Calculations on zirconium tungsten nitride (Zr₃WN₆) (space group Cmc2₁) with DFT-r2SCAN yield a valence-band separation Ev1 − Ev2 of 0.05 eV.
With DFT-r2SCAN, we obtain for ytterbium chromium carbide (Yb₂Cr₂C₃) (space group C2/m) a C46 of 16.3 GPa.
With DFT-r2SCAN, we obtain for Yb3Ir4Ge13 (space group Pm-3n) a g(EF) of 0.56 per eV per atom.
Calculations on BaSrPdAu intermetallic (space group Amm2) with DFT-r2SCAN yield a C11 of 58.0 GPa, a C12 of 31.7 GPa, a C13 of 30.1 GPa, a C22 of 57.4 GPa, a C23 of 23.7 GPa and a C33 of 55.8 GPa.